Simulation summary

| formula | symmetry | theory | remark | heat of formation [eV/atom] |
|---|---|---|---|---|
| MoRu | Pmmn | RPA@r2SCAN | doubtful: it includes the strain energy of another functional's geometry | 0.12 |
| ScLaAl2Si2 | P-3m1 | TM | - | -0.60 |
| VFeCoGe | F-43m | SevenNet-l3i5 (machine-learned potential) | - | -0.26 |
| Ba3Sc2ZrO9 | P-3m1 | rMS-RPBEl | doubtful: it includes the strain energy of another functional's geometry | -2.84 |